compound	symmetry	method	remark	highest zone-center phonon [cm⁻¹]
BiSbSe3	R3m	PBE+D3(BJ)	without LO-TO splitting	194